First-principles data

Calculations on a surface O atom (bonded to 2 Zr, and to Si of the adsorbate; 0.1 Å above the adsorbate-free surface's top heavy atom) beside intact adsorbed SiH2Cl2 on bare, unpassivated (-111) surface of the monoclinic polymorph of ZrO2 (coverage 0.75 per nm²) with r2SCAN+rVV10 (remark: at best metastable, as a reacted form is lower) yield an O-Zr bond length (min) of 2.13 Å, a largest bond length d(O–Zr) of 2.26 Å and an interatomic distance of the O-Si bond (substrate to adsorbate) of 1.64 Å.